Computed values

ZrTaMoSi6 (zirconium tantalum molybdenum silicide) (P2); r²SCAN; volume 14.7 Å³ per atom